First-principles data

PET-MAD-S 1.6 (machine-learned potential) predicts that zinc monoselenide (+1.2% biaxial strain in the (001) plane) has an energy relative to the unstrained cell of 1.724 meV/atom and a mean in-plane stress, positive in tension of 0.968 GPa.
BKS (force field) predicts that rutile-type silicon(IV) oxide (-1.2% uniaxial strain along [110]) has an energy relative to the unstrained cell of 2.227 meV/atom and a uniaxial stress, positive in tension of -7.919 GPa.
PET-MAD-S 1.6 (machine-learned potential) predicts that orthorhombic CaTiO3 [Pnma] (+0.5% uniaxial strain along [001]) has an energy relative to the unstrained cell of 0.231 meV/atom and a uniaxial stress, positive in tension of 1.276 GPa.
SevenNet-0 (machine-learned potential) predicts that In2 Ir1 [Fddd] (+1.6% biaxial strain in the (010) plane, other dimensions held) has an energy relative to the unstrained cell of 6.145 meV/atom and a mean in-plane stress, positive in tension of 2.997 GPa.
SevenNet-l3i5 (machine-learned potential) gives rock-salt HfC [Fm-3m] (+1.5% uniaxial strain along [001]) an energy relative to the unstrained cell of 3.797 meV/atom and a uniaxial stress, positive in tension of 6.303 GPa.
PBE+D3(BJ) predicts that Sn2PtSe6 [P-3m1] (+2.4% uniaxial strain along [11-20]) has an energy relative to the unstrained cell of 3.415 meV/atom and a uniaxial stress, positive in tension of 2.026 GPa.
GFN1-xTB (tight binding) gives ordered In0.75Ga0.25P [R3m] (-2.4% biaxial strain in the (0001) plane, other dimensions held) an energy relative to the unstrained cell of 15.30 meV/atom and a mean in-plane stress, positive in tension of -4.256 GPa.
MACE-MPA-0 (machine-learned potential) predicts that Au1 Nb6 Pt1 [Pm-3] (-0.8% biaxial strain in the (001) plane) has an energy relative to the unstrained cell of 2.493 meV/atom and a mean in-plane stress, positive in tension of -2.884 GPa.
PET-OMAD-S (machine-learned potential) predicts that MnWCoNi [Fmmm] (-1.5% biaxial strain in the (001) plane) has an energy relative to the unstrained cell of 9.330 meV/atom and a mean in-plane stress, positive in tension of -8.759 GPa.
PBEsol predicts that ordered Zr0.5Ti0.5O2 [I-4m2] (+2% biaxial strain in the (001) plane, other dimensions held) has an energy relative to the unstrained cell of 13.09 meV/atom and a mean in-plane stress, positive in tension of 8.227 GPa.
MACE-MPA-0 (machine-learned potential) gives Ge1 O8 Si2 Sn1 [P3] (+0.8% biaxial strain in the (0001) plane) an energy relative to the unstrained cell of 0.424 meV/atom and a mean in-plane stress, positive in tension of 0.462 GPa.
PBE gives ordered Hf0.25Zr0.75O2 [Amm2] (+1.5% uniaxial strain along [010]) an energy relative to the unstrained cell of 1.549 meV/atom and a uniaxial stress, positive in tension of 2.961 GPa.